pristine (110) surface of rutile GeO2, ordered monolayer of the carboxylic acid C13H26O2 (R-COOH → RCOO* + H*, R = dodecyl, H* on a surface anion)
functional: rev-vdW-DF2
remark: not checked against measurements; sensitive to the slab's thickness; a small difference, which magnifies errors; at one density or more, protons moved, so the layer isn't quite the equation's product
reaction energy per added molecule (on going from 3.74 to 4.20 per nm², negative if favourable): -1.0 eV

bare Ta(110), ordered monolayer of the sulfonic acid C8H18O3S (R-SO3H → RSO3* + ½ H2, R = octyl)
functional: rev-vdW-DF2
remark: not checked against measurements; a small difference, which magnifies errors
reaction energy per added molecule (on going from 3.72 to 4.35 per nm², negative if favourable): -3.1 eV
reaction energy per added molecule (on going from 4.35 to 5.21 per nm², negative if favourable): -2.5 eV